First-principles data

| crystal | symmetry | case | functional | remark | result |
|---|---|---|---|---|---|
| GeSi$_{13}$ | R3m | neutral Si vacancy (V$_\text{Si}$) (site 9 of 13), simulation box of 42 atoms | LDA | doubtful: a label or description may not fit the structure that was computed | total spin magnetic moment of the cell 0.008 μB; max. atomic spin moment m$_s$ 0.001 μB |
| CoAl$_6$Si$_2$ | P-62m | - | PBEsol | - | B$_0$ 106 GPa |